With DFT (r2SCAN), we obtain for Ba3Ga2Si2 (Immm) a plasma frequency of 2.21 eV, a root mean square (RMS) electron velocity on the Fermi surface of 4.10 ×10⁵ m/s, a figure of merit ρ_0λ of 42.3 ×10⁻¹⁶ Ω m², a minimum plasma frequency of 0.75 eV, a Drude plasma energy (maximum over directions) of 3.11 eV and an electrical resistivity times electron mean free path (ρ·λ) for transport along the best axis of 22.6 ×10⁻¹⁶ Ω m².
With DFT (r2SCAN), we obtain for Cu2HfGe (Cmcm) a density of states at the Fermi energy including spin-orbit interaction of 0.32 per eV per atom.
Calculations on YNi2Cu (R-3m) with DFT (r2SCAN) yield a V_zz at the Cu nucleus of 4.58 ×10²¹ V/m², an EFG asymmetry parameter η at the Cu site of 0.00, an abs(C_Q) for Cu of 24.4 MHz and a highest nuclear quadrupole resonance frequency of copper of 12.2 MHz.
Calculations on MgNiGe (I4/mmm) with hybrid DFT (HSE06) yield a computed VBM–CBM gap of 0.00 eV.
With DFT (r2SCAN), we obtain for paraelectric barium monoaluminate an avg. Bader vol. (Ba) of 25.6 Å3, an avg. Bader vol. (Al) of 3.5 Å3 and an avg. Bader vol. (O) of 17.7 Å3.
Calculations on MgZn2Al (P4/mmm) with DFT (r2SCAN) yield a reflectance dip wavelength of 690 nm and a reflectivity at the bottom of the spectral dip of 79 %.
With r2SCAN+U, we obtain for MnNpF6 (Fm-3m) an energy above the hull (EAH) of 31 meV/atom and a density of 4.31 g/cc.
Calculations on BaAlSbS4 (P21/m) with hybrid DFT (HSE06) yield a computed VBM–CBM gap of 3.09 eV.
With r2SCAN+rVV10, we obtain for Pd3AuBi6Sb2 (R-3) a spectral width of the hyperbolic regime of 0.00 eV and an interband ε_2 averaged over 800–2500 nm of 56.
Calculations on Pd5PtIn6 (Cmmm) with DFT (r2SCAN) yield a Pd 4d PDOS per atom integrated over occupied states of 9.4, a Pd 4d-band center vs. E_F (occupied states) of -3.34 eV, a Pt 5d PDOS per atom integrated over occupied states of 9.1, a Pt 5d-band center vs. E_F (occupied states) of -3.51 eV, an In 5s PDOS per atom integrated over occupied states of 1.0 and an In 5s-band center vs. E_F (occupied states) of -6.88 eV.
With DFT (r2SCAN), we obtain for HfCr5P3 (P21/m) a largest spin magnetic moment in an atom-centered sphere of 2.82 μB.
With DFT (r2SCAN), we obtain for HfPdAuIn (F-43m) a reflectivity at 450 nm of 40 %, a reflectivity at 550 nm of 46 %, a reflectivity at 633 nm of 49 % and a reflectivity at 650 nm of 52 %.
Calculations on Fe(CO3)2 (P-3) with r2SCAN+U+rVV10 yield a C–O nearest-neighbor distance of 1.28 Å and a Fe–O nearest-neighbor distance of 1.99 Å.
Calculations on ordered K1.5Na0.5InBr3 (C2/m) with r2SCAN with spin–orbit coupling yield a valence-band spin-splitting energy of 0.00 meV, a VB spin-splitting coefficient α of 0.00 eV Å, a SOC-induced conduction-band spin splitting of 0.00 meV and a spin-splitting strength α in the conduction band of 0.00 eV Å.
Calculations on Ba2LaVO6 (Fm-3m) with DFT (r2SCAN) yield a Ba 5p PDOS per atom integrated over occupied states of 5.9, a VBM-referenced center of mass of the occupied Ba 5p partial DOS of -11.16 eV, a La 5d PDOS per atom integrated over occupied states of 1.4, a VBM-referenced center of mass of the occupied La 5d partial DOS of -2.43 eV, a La 4f PDOS per atom integrated over occupied states of 0.3 and a VBM-referenced center of mass of the occupied La 4f partial DOS of -1.36 eV.
With hybrid DFT (HSE06), we obtain for CaRhGaGe2 (I-4m2) a computed VBM–CBM gap of 0.00 eV.